DFT results

DFT-PBEsol predicts that CaLaAuGa (No. 216) has a bulk modulus of 60 GPa.